Computed values

formula; space group; system; functional; cell volume per atom [Å³ per atom]
KScHf2O6; Amm2, No. 38; at 2.5 gigapascals; DFT (r2SCAN); 13.4